Simulation summary

amorphous In-Ga-Zn-O (In:Ga:Zn = 4:1:1), O atom (neighbours Ga at 1.94 Å (which has 6 O), In at 2.16 Å (6 O), In at 2.26 Å (6 O), In at 2.55 Å (6 O)), quenched structure 4, no defects, broadening of 1 eV, energy axis shifted so the ZnO peak matches experiment | r²SCAN with half a core hole (remark: not checked against measurements; a learned potential made the glass) | σ_peak (O K-edge absorption, 1st of 2 peaks) 0.92 Mb | maximum cross-section σ_max of O K-edge absorption peak 2 of 2 0.98 Mb
the reaction SiCl3OH* → SiCl3* + OH* on Si-terminated hexagonal MoSi2(10-11) | optB88-vdW//rev-vdW-DF2 (remark: not checked against measurements) | ΔE of reaction with adsorbates at infinite separation -0.37 eV